compound  symmetry  system  functional  work function [eV]
orthorhombic Ni₃Sb(1 0 0) surface  -  4.3 Å film  vdW-DF2  4.41
titanium tungsten silicide (TiWSi₄)  F222  (1 1 0) facet, 4.0 Å film  GGA-PBE  4.22